Relaxed structures from a DFT study of Ir on Mg's site in MgZnSe2 (P-4m2)

They can include metastable forms and reference structures, such as a clean host or a free molecule. Learned potentials proposed many of the starting structures, and made any amorphous part.

A periodic cell (IrMg11Se24Zn12, charge +1), relaxed in r2SCAN+rVV10 with forces of up to 0.29 eV/Å left:
48
Lattice="-4.0806 -8.1612 -5.8158 4.0806 -8.1612 5.8158 -8.1612 4.0806 5.8158" pbc="T T T"
Se -4.028 -6.281 -4.183
Zn -1.987 -10.14 -2.805
Zn -6.164 -6.152 -2.819
Se -2.028 -12.254 -1.526
Se -6.132 -8.161 -1.455
Se -6.206 -4.095 -1.49
Se -2.079 -4.06 -1.513
Se -2.02 -8.16 -1.399
Mg -4.066 -12.239 0.005
Mg -8.315 -4.089 0.009
Mg -4.136 -4.092 0.019
Mg -0.017 -3.953 -0.014
Mg -4.095 -8.183 0.081
Se -0.005 -10.279 1.515
Se -8.195 -6.11 1.542
Se 0.018 -6.048 1.502
Se -8.187 -2.041 1.511
Se -4.075 -2.025 1.516
Se -4.086 -10.245 1.585
Se -4.079 -6.121 1.558
Se 0.034 -1.82 1.553
Zn -6.189 -10.169 2.85
Zn -2.019 -10.228 2.928
Zn -6.133 -6.117 2.912
Zn -2.014 -6.119 2.893
Zn -6.137 -2.041 2.884
Zn -2.084 -1.977 2.939
Zn -10.108 -2.076 3.032
Se 2.207 -8.202 4.15
Se -1.981 -4.054 4.24
Se -6.364 -12.271 4.255
Se -6.114 -8.185 4.277
Se -1.916 -8.166 4.265
Se -6.131 -4.071 4.27
Se -6.162 0.019 4.257
Mg -4.013 -8.214 5.729
Mg -4.053 -4.071 5.724
Mg -8.137 -8.278 5.816
Mg 0.136 -8.158 5.803
Ir 3.996 -8.101 5.818
Mg -4.141 0.045 5.8
Mg -8.105 -4.086 5.875
Se -4.069 -6.147 7.207
Se 0.022 -6.121 7.347
Se -4.084 -2.032 7.253
Zn -6.069 -6.226 8.59
Zn -2.095 -6.178 8.621
Zn -6.082 -1.971 8.628

A periodic cell (IrMg11Se24Zn12, charge +1, atomic moments summing to 1.6 μB), relaxed in r2SCAN+rVV10 with forces of up to 0.30 eV/Å left:
48
Lattice="-4.0806 -8.1612 -5.8158 4.0806 -8.1612 5.8158 -8.1612 4.0806 5.8158" pbc="T T T"
Zn -2.04 -6.155 -2.901
Zn -6.222 -6.128 -2.842
Se -2.084 -4.076 -1.556
Se -2.042 -12.2 -1.518
Se -6.117 -8.165 -1.507
Se -2.04 -8.142 -1.472
Se -6.171 -4.08 -1.51
Ir -0.004 -16.31 -0.001
Mg -4.09 -12.217 0.001
Mg -8.213 -4.111 0.029
Mg -4.112 -4.099 0.005
Mg -4.094 -8.188 0.05
Se -0.099 -14.381 1.533
Se -8.134 -6.148 1.53
Se -4.072 -6.13 1.538
Se 0.012 -6.065 1.51
Se -8.187 -2.053 1.513
Se -4.066 -2.037 1.5
Se 0.104 -1.926 1.5
Se -4.103 -10.23 1.589
Se 0.006 -10.209 1.553
Zn -6.175 -10.213 2.919
Zn -2.038 -10.198 2.93
Zn -6.102 -6.151 2.919
Zn -2.025 -6.111 2.892
Zn -6.126 -2.084 2.882
Zn -2.038 -1.984 2.88
Zn -10.099 -6.068 2.965
Se -1.997 -4.041 4.23
Se -6.234 -12.357 4.291
Se -6.117 -8.197 4.309
Se -1.976 -8.144 4.281
Se 2.144 -8.069 4.27
Se -6.12 -4.104 4.277
Se -6.123 -0.046 4.266
Mg -8.159 -8.177 5.815
Mg -4.042 -8.186 5.785
Mg 0.051 -8.142 5.828
Mg -8.132 -4.069 5.836
Mg -4.051 -4.068 5.753
Mg -8.174 0.038 5.753
Mg -4.093 -0.009 5.805
Se -4.087 -6.122 7.278
Se -0.027 -6.101 7.338
Se -4.078 -2.052 7.315
Zn -2.082 -6.234 8.655
Zn -6.078 -6.125 8.691
Zn -6.106 -1.928 8.663

A periodic cell (IrMg11Se24Zn12, charge +3), relaxed in r2SCAN+rVV10 with forces of up to 0.30 eV/Å left:
48
Lattice="-4.0806 -8.1612 -5.8158 4.0806 -8.1612 5.8158 -8.1612 4.0806 5.8158" pbc="T T T"
Zn -6.264 -6.171 -2.846
Se -6.162 -4.113 -1.57
Se -2.102 -4.141 -1.56
Se -2.08 -12.188 -1.531
Se -6.097 -8.181 -1.536
Se -2.047 -8.171 -1.502
Mg -4.127 -12.189 0.003
Mg -4.09 -8.187 0.047
Mg -4.139 -4.136 -0.009
Ir -0.01 -0.006 -0.002
Mg -8.127 -4.102 0.058
Se -0.014 -14.417 1.423
Se -0.016 -1.909 1.42
Se -8.124 -6.157 1.51
Se -4.068 -6.138 1.528
Se -4.11 -2.069 1.475
Se -8.143 -2.026 1.486
Se -4.099 -10.221 1.597
Se -0.002 -10.21 1.572
Se 0.034 -6.104 1.557
Zn -2.049 -10.188 2.944
Zn -6.151 -10.03 2.874
Zn -10.046 -6.069 2.947
Zn -6.082 -6.095 2.91
Zn -2.041 -6.109 2.887
Zn -10.061 -2.108 2.936
Zn -6.122 -2.076 2.893
Zn -2.188 -2.012 2.925
Se -2.013 -4.048 4.223
Se -6.088 -8.116 4.326
Se -1.956 -8.135 4.268
Se -6.13 -4.077 4.282
Se -6.112 -0.042 4.293
Se -6.285 -12.242 4.376
Se 2.18 -8.155 4.372
Mg -8.159 -8.089 5.745
Mg -4.064 -4.062 5.748
Mg -8.183 -0.073 5.722
Mg -4.004 -8.146 5.784
Mg -8.134 -4.08 5.832
Mg -4.067 -0.023 5.801
Mg -0.029 -8.136 5.903
Se -4.076 -6.093 7.314
Se -4.059 -2.059 7.339
Se -0.059 -6.062 7.362
Zn -6.082 -6.277 8.628
Zn -2.105 -6.267 8.685
Zn -6.068 -1.886 8.651

A periodic cell (IrMg11Se24Zn12, charge -1, atomic moments summing to 1.5 μB), relaxed in r2SCAN+rVV10 with forces of up to 0.28 eV/Å left:
48
Lattice="-4.0806 -8.1612 -5.8158 4.0806 -8.1612 5.8158 -8.1612 4.0806 5.8158" pbc="T T T"
Zn -2.111 -10.188 -2.935
Zn -6.06 -6.12 -2.883
Zn -1.977 -6.127 -2.811
Se -2.049 -12.28 -1.578
Se -6.115 -8.167 -1.496
Se -2.022 -8.192 -1.47
Se -6.166 -4.077 -1.481
Se -2.043 -4.051 -1.501
Mg -4.047 -12.261 0.002
Mg -4.08 -8.181 0.032
Mg -8.166 -8.144 0.004
Mg -8.267 -4.076 0.005
Mg -4.098 -4.067 0.012
Mg 0.002 -3.952 0.009
Se -0.046 -10.299 1.44
Se 0 -1.85 1.435
Se -8.172 -6.114 1.543
Se -4.076 -6.122 1.537
Se -0.016 -6.078 1.463
Se -8.142 -2.042 1.546
Se -4.054 -2.029 1.54
Se 0.098 -14.297 1.646
Se -4.083 -10.231 1.555
Zn -6.141 -10.274 2.944
Zn -2.016 -10.226 2.911
Zn -6.125 -6.127 2.915
Zn -2.014 -6.133 2.902
Zn -6.098 -2.021 2.913
Zn -1.961 -2.015 2.872
Se 1.987 -8.261 4.093
Se -6.098 -8.183 4.281
Se -1.968 -8.173 4.286
Se -6.104 -4.078 4.292
Se -1.997 -4.075 4.266
Se -6.12 0.023 4.289
Se -6.3 -12.23 4.397
Mg -8.168 -8.328 5.772
Mg -4.033 -8.195 5.784
Mg 0.127 -8.152 5.818
Ir 3.767 -7.915 5.775
Mg -8.136 -4.106 5.839
Mg -4.043 -4.084 5.791
Se -4.043 -6.146 7.287
Se -4.068 -2.043 7.31
Se 0.032 -6.116 7.374
Zn -6.14 -6.214 8.586
Zn -6.132 -2.082 8.667
Zn -2.045 -6.048 8.761

A periodic cell (IrMg11Se24Zn12, charge -3), relaxed in r2SCAN+rVV10 with forces of up to 0.27 eV/Å left:
48
Lattice="-4.0806 -8.1612 -5.8158 4.0806 -8.1612 5.8158 -8.1612 4.0806 5.8158" pbc="T T T"
Se -4.158 -6.123 -3.896
Zn -2.08 -10.251 -2.875
Zn -6.229 -5.993 -2.701
Zn -2.066 -6.024 -2.742
Se -1.944 -12.307 -1.514
Se -1.961 -8.177 -1.461
Se -6.174 -8.179 -1.446
Se -2.058 -3.952 -1.39
Se -6.398 -3.979 -1.32
Mg -3.988 -12.293 -0.017
Mg -8.221 -8.066 0.027
Mg -4.059 -8.133 -0.041
Mg -4.216 -4.006 -0.04
Mg 0.04 -8.294 0.096
Mg -0.01 -3.92 0.12
Mg -9.189 -3.859 0.41
Se -3.985 -10.202 1.425
Se 0.045 -10.416 1.463
Se -4.06 -6.072 1.484
Se 0.001 -6.123 1.481
Se -8.203 -6.014 1.522
Se 0.083 -1.785 1.476
Se -4.063 -2.003 1.559
Se -8.167 -1.905 1.663
Zn -6.086 -10.223 2.739
Zn -6.131 -6.056 2.839
Zn -1.912 -1.993 2.844
Zn -1.94 -10.337 2.886
Zn 1.974 -10.086 2.939
Zn 2.004 -6.208 2.949
Zn -2.014 -6.141 2.898
Zn -6.096 -1.987 2.958
Se -6.186 -12.27 3.96
Se -6.023 -8.148 4.111
Se -1.962 -8.199 4.253
Se -6.099 -4.066 4.298
Se -1.974 -4.082 4.269
Se -6.17 0.061 4.318
Se 2.263 -8.132 4.378
Mg -7.946 -9.149 5.466
Mg -4.062 -8.215 5.728
Mg 0.147 -8.167 5.748
Mg -4.027 -4.071 5.795
Ir -7.661 -11.709 5.857
Se -4.166 -6.163 7.22
Se 0.016 -6.165 7.32
Se -4.142 -2 7.263
Zn -2.114 -6.166 8.579

A periodic cell (IrMg11Se24Zn12, charge -2, atomic moments summing to 0.8 μB), relaxed in r2SCAN+rVV10 with forces of up to 0.28 eV/Å left:
48
Lattice="-4.0806 -8.1612 -5.8158 4.0806 -8.1612 5.8158 -8.1612 4.0806 5.8158" pbc="T T T"
Zn -2.176 -10.18 -3.003
Zn -2.063 -6.157 -2.881
Zn -6.113 -6.055 -2.829
Se -2.072 -12.293 -1.648
Se -2.046 -8.204 -1.499
Se -6.125 -8.147 -1.474
Se -2.084 -4.079 -1.549
Se -6.154 -4.022 -1.424
Mg -4.014 -12.25 0.019
Mg -4.082 -8.157 0.038
Mg 0.001 -8.208 0.006
Mg -8.182 -8.137 -0.001
Mg -8.309 -4.07 -0.038
Mg -4.08 -4.036 0.05
Mg -0.056 -3.94 -0.01
Se -0.056 -10.36 1.366
Se -0.029 -6.078 1.417
Se -0.098 -1.822 1.399
Se -8.181 -6.102 1.532
Se -8.178 -2.048 1.535
Se -0.029 -14.333 1.643
Se -4.014 -10.201 1.56
Se -4.045 -6.113 1.568
Se -4.075 -2.013 1.587
Zn -6.075 -10.307 2.945
Zn -6.125 -6.138 2.912
Zn -6.139 -2.015 2.911
Zn -1.99 -2.031 2.913
Zn -1.942 -10.156 2.959
Zn -1.963 -6.199 2.963
Se 1.942 -8.32 3.893
Se -6.072 -8.196 4.28
Se -6.111 -4.082 4.297
Se -1.979 -4.093 4.296
Se -6.155 0.029 4.304
Se -6.377 -12.199 4.425
Se -1.791 -8.171 4.379
Mg -8.2 -8.421 5.712
Mg -3.938 -8.227 5.722
Ir 3.406 -7.89 5.825
Mg -4.04 -4.102 5.798
Mg 0.789 -8.061 6.135
Se -4.003 -6.194 7.242
Se -4.015 -2.039 7.285
Se -0.019 -6.028 7.464
Zn -6.125 -6.287 8.476
Zn -6.107 -2.109 8.603
Zn -2.079 -5.991 8.821

A periodic cell (IrMg11Se24Zn12, atomic moments summing to 2.3 μB), relaxed in r2SCAN+rVV10:
48
Lattice="-4.0806 -8.1612 -5.8158 4.0806 -8.1612 5.8158 -8.1612 4.0806 5.8158" pbc="T T T"
Zn -6.115 -6.13 -2.912
Se -2.046 -12.235 -1.54
Se -6.122 -8.164 -1.527
Se -2.042 -8.161 -1.527
Se -6.14 -4.088 -1.526
Se -2.058 -4.084 -1.541
Mg -4.077 -12.24 -0.002
Mg -4.083 -8.17 0.002
Mg 0.001 -8.161 0
Mg -8.192 -4.086 0.006
Mg -4.093 -4.086 -0.004
Se -0.004 -14.328 1.497
Se -4.083 -10.207 1.537
Se 0.003 -10.216 1.518
Se -8.161 -6.126 1.525
Se -4.075 -6.126 1.525
Se 0.008 -6.104 1.514
Se -8.163 -2.041 1.521
Se -4.081 -2.045 1.522
Se -0.003 -1.988 1.494
Zn -6.131 -10.203 2.916
Zn -2.032 -10.207 2.907
Zn -10.207 -6.107 2.895
Zn -6.117 -6.125 2.906
Zn -2.028 -6.124 2.902
Zn -10.205 -2.05 2.894
Zn -6.121 -2.044 2.904
Zn -2.037 -2.029 2.893
Se -6.177 -12.242 4.311
Se -6.11 -8.163 4.291
Se -2.007 -8.162 4.29
Se 2.088 -8.16 4.303
Se -6.119 -4.083 4.288
Se -2.03 -4.075 4.276
Se -6.125 0.001 4.282
Mg -8.162 -8.184 5.795
Mg -4.059 -8.164 5.807
Mg 0.036 -8.156 5.833
Ir 4.075 -8.159 5.812
Mg -4.071 -4.08 5.806
Mg -8.173 0.027 5.791
Mg -4.087 -0.002 5.812
Se -4.08 -6.122 7.333
Se -0.003 -6.112 7.349
Se -4.079 -2.043 7.337
Zn -6.115 -6.119 8.72
Zn -2.054 -6.115 8.726
Zn -6.115 -2.04 8.722

A periodic cell (IrMg11Se24Zn12, charge +2, atomic moments summing to 0.8 μB), relaxed in r2SCAN+rVV10 with forces of up to 0.29 eV/Å left:
48
Lattice="-4.0806 -8.1612 -5.8158 4.0806 -8.1612 5.8158 -8.1612 4.0806 5.8158" pbc="T T T"
Zn -6.214 -6.174 -2.831
Se -2.051 -12.226 -1.527
Se -6.118 -8.177 -1.483
Se -2.037 -8.167 -1.452
Se -6.18 -4.114 -1.525
Se -2.094 -4.106 -1.533
Mg -4.093 -12.219 0.007
Mg -8.225 -4.097 0.025
Mg -4.137 -4.119 0.015
Mg -4.091 -8.188 0.069
Se 0.002 -14.448 1.534
Se -8.168 -6.132 1.524
Se 0.029 -6.085 1.532
Se -8.174 -2.039 1.498
Se -4.092 -2.049 1.502
Se -0.001 -1.878 1.517
Se 0.006 -10.251 1.551
Se -4.083 -10.236 1.594
Se -4.075 -6.135 1.553
Zn -2.025 -10.215 2.945
Zn -6.167 -10.103 2.854
Zn -6.118 -6.115 2.913
Zn -2.025 -6.121 2.895
Zn -6.137 -2.062 2.887
Zn -2.142 -2.002 2.947
Zn -10.108 -6.068 2.976
Zn -10.099 -2.095 2.979
Se -1.997 -4.06 4.24
Se -6.311 -12.259 4.276
Se -6.102 -8.161 4.299
Se -1.928 -8.157 4.272
Se 2.217 -8.175 4.262
Se -6.134 -4.079 4.273
Se -6.145 -0.014 4.272
Mg -4.064 -4.072 5.735
Mg -8.146 -8.194 5.786
Mg -4.008 -8.186 5.755
Mg 0.07 -8.155 5.85
Ir 4.071 -8.159 5.812
Mg -8.186 0.022 5.769
Mg -4.114 0.013 5.8
Mg -8.122 -4.092 5.851
Se -4.074 -6.127 7.258
Se -4.072 -2.046 7.289
Se -0.012 -6.101 7.35
Zn -6.068 -6.245 8.628
Zn -2.095 -6.232 8.641
Zn -6.07 -1.934 8.643

A periodic cell (IrMg11Se24Zn12, charge +3), relaxed in r2SCAN+rVV10 with forces of up to 0.20 eV/Å left:
48
Lattice="-4.0806 -8.1612 -5.8158 4.0806 -8.1612 5.8158 -8.1612 4.0806 5.8158" pbc="T T T"
Zn -6.249 -6.16 -2.842
Se -6.151 -4.1 -1.558
Se -2.099 -4.141 -1.574
Se -2.084 -12.186 -1.519
Se -6.096 -8.171 -1.528
Se -2.051 -8.165 -1.504
Mg -4.126 -12.159 0.021
Mg -8.14 -8.148 0.004
Mg -4.118 -4.107 -0.006
Ir -0.015 -0.017 0.003
Mg -4.085 -8.157 0.053
Mg -8.106 -4.072 0.08
Se -0.017 -14.443 1.419
Se -0.015 -1.895 1.415
Se -8.115 -6.124 1.535
Se -4.068 -6.108 1.538
Se -8.126 -1.995 1.502
Se -4.102 -2.04 1.483
Se -4.092 -10.185 1.613
Se 0.005 -10.207 1.574
Se 0.032 -6.093 1.554
Zn -6.142 -9.946 2.882
Zn -2.04 -6.095 2.894
Zn -6.072 -6.041 2.937
Zn -10.072 -2.113 2.917
Zn -6.103 -2.017 2.918
Zn -2.178 -2.003 2.928
Zn -2.034 -10.17 2.958
Zn -10.056 -6.07 2.956
Se -2.008 -4.035 4.237
Se -1.947 -8.117 4.284
Se -6.116 -4.023 4.306
Se -6.096 0.018 4.303
Se -6.284 -12.19 4.406
Se 2.196 -8.151 4.389
Se -6.079 -8.062 4.356
Mg -8.184 -0.06 5.711
Mg -8.163 -8.11 5.762
Mg -3.991 -8.106 5.812
Mg -8.137 -4.078 5.831
Mg -4.052 -4.027 5.774
Mg -0.017 -8.103 5.92
Se -4.061 -6.054 7.338
Se -0.053 -6.033 7.379
Se -4.052 -2.022 7.363
Zn -6.075 -6.25 8.644
Zn -2.091 -6.177 8.725
Zn -6.076 -1.875 8.654

A periodic cell (IrMg11Se24Zn12, charge -2, atomic moments summing to 0.8 μB), relaxed in r2SCAN+rVV10 with forces of up to 0.25 eV/Å left:
48
Lattice="-4.0806 -8.1612 -5.8158 4.0806 -8.1612 5.8158 -8.1612 4.0806 5.8158" pbc="T T T"
Zn -2.185 -6.141 -2.925
Zn -6.124 -5.99 -2.872
Se -1.994 -12.264 -1.478
Se -6.132 -8.062 -1.52
Se -2.125 -4.051 -1.539
Se -2.022 -8.135 -1.445
Se -6.218 -4.005 -1.442
Mg -4.11 -8.208 0.022
Mg -8.357 -4.102 0.001
Mg -0.068 -3.945 -0.004
Mg 0.019 -8.162 0.065
Mg -4.131 -4.08 0.051
Ir -0.615 -0.314 0.171
Se -0.099 -14.469 1.485
Se -0.039 -10.268 1.506
Se -8.069 -6.134 1.544
Se -0.034 -6.056 1.469
Se -4.091 -10.24 1.574
Se -4.014 -6.157 1.552
Se -8.251 -2.067 1.558
Se -4.203 -2.064 1.564
Se 0.233 -2.118 1.688
Zn -1.975 -1.059 2.113
Zn 2.019 -10.161 2.888
Zn -6.04 -6.151 2.924
Zn -6.205 -2.069 2.94
Zn -6.154 -10.324 2.997
Zn -2.04 -10.145 2.961
Zn -10.033 -6.103 3.024
Zn -1.984 -6.073 3.037
Se 1.963 -8.034 4.071
Se -2.02 -4.006 4.249
Se -6.082 -8.203 4.317
Se -6.121 -4.117 4.333
Se -6.18 -0.004 4.29
Se -1.923 -8.146 4.367
Se -6.433 -12.281 4.45
Mg -4.01 -8.201 5.823
Mg -3.992 -4.107 5.773
Mg -0.048 -4.106 5.787
Mg -4.107 0.013 5.775
Mg -8.128 -8.306 5.854
Mg 0.288 -8.166 5.916
Se -4.099 -6.145 7.322
Se -4.036 -2.027 7.282
Se -0.037 -6.081 7.405
Zn -6.114 -1.918 8.587
Zn -2.093 -6.044 8.784

A periodic cell (IrMg11Se24Zn12, charge -2, atomic moments summing to 0.8 μB), relaxed in r2SCAN+rVV10 with forces of up to 0.25 eV/Å left:
48
Lattice="-4.0806 -8.1612 -5.8158 4.0806 -8.1612 5.8158 -8.1612 4.0806 5.8158" pbc="T T T"
Zn -2.1 -10.196 -2.949
Zn -2.09 -6.12 -2.928
Zn -6.155 -6.122 -2.802
Se -2.032 -12.23 -1.541
Se -6.092 -8.195 -1.466
Se -2.009 -8.155 -1.523
Se -2.003 -4.059 -1.531
Se -6.129 -4.047 -1.468
Mg -8.143 -8.195 0.035
Mg -8.268 -4.123 -0.029
Mg -4.053 -4.09 -0.018
Mg -4.015 -12.202 0.077
Mg -4.023 -8.251 0.056
Se 0.064 -1.786 1.382
Se 0.056 -10.178 1.541
Se -8.149 -6.136 1.535
Se -4.045 -6.131 1.516
Se -0.039 -6.059 1.495
Se -8.167 -2.087 1.519
Se -4.026 -2.068 1.529
Se -0.093 -14.212 1.624
Se -4.103 -10.213 1.593
Zn -2.052 -10.215 2.828
Zn -1.89 -2.019 2.844
Zn 1.974 -6.157 2.911
Zn -6.097 -6.122 2.88
Zn -2.029 -6.124 2.947
Zn -6.098 -2.131 2.879
Zn -7.124 -10.293 3.795
Se -5.992 -12.528 4.084
Se -1.943 -8.183 4.297
Se -6.095 -8.097 4.3
Se 2.257 -8.128 4.339
Se -6.06 -4.118 4.312
Se -1.967 -4.061 4.295
Se -6.095 -0.133 4.292
Ir -7.798 -11.772 5.642
Mg -8.135 -8.196 5.829
Mg -4.038 -8.239 5.76
Mg 0.169 -8.216 5.768
Mg -8.132 -4.065 5.821
Mg -8.131 0.143 5.834
Mg -3.995 -4.093 5.853
Se -4.052 -6.204 7.276
Se 0.078 -6.197 7.288
Se -4.131 -2.06 7.368
Zn -1.99 -6.355 8.611
Zn -6.044 -6.049 8.754

A periodic cell (IrMg11Se24Zn12, charge -3), relaxed in r2SCAN+rVV10 with forces of up to 0.27 eV/Å left:
48
Lattice="-4.0806 -8.1612 -5.8158 4.0806 -8.1612 5.8158 -8.1612 4.0806 5.8158" pbc="T T T"
Zn -2.228 -6.151 -2.942
Zn -6.088 -6.001 -2.915
Se -2.229 -4.086 -1.595
Se -6.169 -8.063 -1.529
Se -6.249 -4.014 -1.465
Se -1.941 -12.248 -1.429
Se -1.99 -8.075 -1.378
Mg -0.23 -3.245 -0.226
Mg -4.135 -8.22 0.004
Mg -8.368 -4.118 0.002
Mg 0.064 -12.393 0.105
Mg -4.172 -4.093 0.057
Ir -0.576 -0.591 0.1
Mg 0.033 -8.033 0.151
Se -0.011 -5.862 1.41
Se -0.085 -14.519 1.452
Se -0.064 -10.223 1.469
Se -4.13 -10.256 1.575
Se -4.011 -6.174 1.561
Se -8.037 -6.134 1.557
Se -8.265 -2.081 1.553
Se -4.253 -2.091 1.598
Se 0.285 -2.117 1.93
Zn -1.96 -1.112 2.089
Zn -2.051 -10.152 2.931
Zn 1.987 -10.181 2.879
Zn -6.198 -10.379 3.02
Zn -6.018 -6.165 2.956
Zn -1.897 -6.07 2.976
Zn -6.247 -2.064 2.983
Zn -9.932 -6.044 3.112
Se 2.033 -8.082 4.039
Se -6.067 -8.237 4.331
Se -1.876 -8.158 4.339
Se -2.037 -4.047 4.284
Se -6.24 0.008 4.326
Se -6.438 -12.382 4.447
Se -6.134 -4.127 4.37
Mg -3.966 -8.226 5.799
Mg -4.003 -4.126 5.809
Mg -0.028 -4.118 5.771
Mg -4.144 0.013 5.78
Mg 0.378 -8.267 5.886
Se -4.099 -6.19 7.315
Se 0.002 -6.135 7.343
Se -4.056 -2.027 7.293
Zn -6.17 -1.905 8.621
Zn -2.042 -6.115 8.733

A periodic cell (IrMg11Se24Zn12, charge -2, atomic moments summing to 0.8 μB), relaxed in r2SCAN+rVV10 with forces of up to 0.27 eV/Å left:
48
Lattice="-4.0806 -8.1612 -5.8158 4.0806 -8.1612 5.8158 -8.1612 4.0806 5.8158" pbc="T T T"
Zn -2.17 -6.135 -2.912
Zn -6.125 -6.016 -2.891
Se -1.979 -12.271 -1.454
Se -6.148 -8.074 -1.528
Se -6.217 -4.018 -1.468
Se -2.105 -4.049 -1.522
Se -2.006 -8.137 -1.441
Mg -4.113 -8.209 -0.004
Mg -8.338 -4.1 0.001
Mg -4.135 -4.072 0.032
Mg -0.046 -3.928 0.018
Mg 0.03 -8.16 0.073
Ir -0.54 -0.335 0.186
Se -0.077 -14.474 1.491
Se -0.023 -10.26 1.528
Se -4.025 -6.152 1.525
Se -8.057 -6.131 1.542
Se -0.019 -6.059 1.483
Se -4.207 -2.045 1.539
Se -4.11 -10.241 1.55
Se -8.245 -2.063 1.555
Se 0.249 -2.131 1.737
Zn -1.985 -1.024 2.066
Zn -2.061 -10.168 2.926
Zn 2.027 -10.139 2.932
Zn -6.032 -6.147 2.926
Zn -6.201 -2.064 2.937
Zn -6.151 -10.331 3.002
Zn -10.004 -6.116 3.035
Zn -1.996 -6.056 2.997
Se 1.962 -8.032 4.152
Se -2.034 -4.01 4.24
Se -6.088 -8.202 4.314
Se -1.992 -8.146 4.314
Se -6.113 -4.112 4.331
Se -6.171 -0.003 4.29
Se -6.411 -12.288 4.459
Mg -4.036 -8.189 5.832
Mg -3.991 -4.109 5.781
Mg -0.055 -4.106 5.766
Mg -4.106 0.006 5.788
Mg -8.116 -8.301 5.877
Mg 0.125 -8.155 5.857
Se -4.103 -6.138 7.34
Se -4.04 -2.036 7.299
Se -0.044 -6.089 7.383
Zn -6.11 -1.94 8.624
Zn -2.082 -6.043 8.785

A periodic cell (IrMg23Se48Zn24, charge +1, atomic moments summing to 1.5 μB), relaxed in r2SCAN+rVV10:
96
Lattice="0 8.1612 11.6317 8.1612 -12.2419 0 8.1612 12.2419 0" pbc="T T T"
Mg 8.157 -4.101 0.005
Mg 4.031 -0.018 0.012
Mg 12.276 0.035 0.006
Ir 16.311 0.006 -0.001
Mg 8.15 4.132 0.004
Se 8.041 -10.344 1.529
Se 8.152 -6.176 1.512
Se 4.108 -2.045 1.526
Se 8.18 -2.041 1.511
Se 12.28 -2.017 1.499
Se 4.038 2.032 1.506
Se 8.14 2.073 1.512
Se 12.204 2.061 1.522
Se 4.076 6.131 1.512
Se 12.236 6.131 1.523
Se 8.16 6.208 1.51
Se 8.263 10.356 1.527
Zn 6.114 -6.114 2.891
Zn 10.198 -6.116 2.883
Zn 6.156 -2.025 2.907
Zn 10.221 -2.019 2.883
Zn 2.026 1.992 2.899
Zn 6.1 2.054 2.887
Zn 10.165 2.065 2.912
Zn 6.117 6.144 2.885
Zn 10.196 6.138 2.894
Zn 6.126 10.27 2.896
Zn 14.158 2.023 2.971
Zn 10.306 10.229 2.963
Se 2.002 4.057 4.238
Se 6.147 8.207 4.245
Se 6.12 -4.075 4.274
Se 10.217 -4.071 4.256
Se 2.035 0.005 4.327
Se 6.114 0.017 4.278
Se 10.209 0.013 4.277
Se 14.256 0 4.339
Se 6.107 4.103 4.266
Se 10.194 4.109 4.292
Se 14.266 4.086 4.281
Se 10.192 8.177 4.285
Mg 8.172 -4.066 5.774
Mg 4.1 0.018 5.834
Mg 8.164 0.035 5.79
Mg 4.058 4.081 5.782
Mg 8.144 4.098 5.813
Mg 12.228 4.099 5.836
Mg 16.307 4.06 5.795
Mg 4.093 8.181 5.785
Mg 8.154 8.177 5.821
Mg 12.246 8.175 5.806
Mg 12.2 -0.013 5.863
Mg 8.147 12.238 5.853
Se 8.163 -6.115 7.3
Se 8.156 -2.026 7.306
Se 4.079 2.063 7.341
Se 8.161 2.052 7.341
Se 4.085 6.135 7.316
Se 8.159 6.137 7.347
Se 8.155 14.293 7.349
Se 12.234 2.05 7.359
Se 12.26 6.159 7.374
Se 4.044 10.17 7.389
Se 8.145 10.198 7.368
Se 12.23 10.205 7.35
Zn 10.141 -2.044 8.73
Zn 6.129 -1.929 8.664
Zn 10.189 2.033 8.736
Zn 6.122 2.075 8.715
Zn 2.034 6.035 8.65
Zn 6.119 6.132 8.725
Zn 10.194 6.124 8.739
Zn 14.326 6.142 8.707
Zn 10.189 10.201 8.744
Zn 6.117 14.305 8.731
Zn 10.201 14.267 8.715
Zn 6.104 10.21 8.753
Se 6.101 0.032 10.103
Se 10.178 -0.03 10.121
Se 2.053 4.073 10.096
Se 6.123 4.097 10.106
Se 10.195 4.075 10.109
Se 14.289 4.132 10.109
Se 1.915 8.069 10.114
Se 6.077 8.164 10.12
Se 10.227 8.162 10.12
Se 14.393 8.274 10.108
Se 10.189 12.246 10.107
Se 6.109 12.266 10.111
Mg 8.128 -0.056 11.616
Mg 4.089 4.079 11.627
Mg 12.236 4.09 11.622
Mg 8.153 8.175 11.627
Mg 4.071 12.248 11.63
Mg 12.222 12.262 11.629
Mg 8.179 16.401 11.599
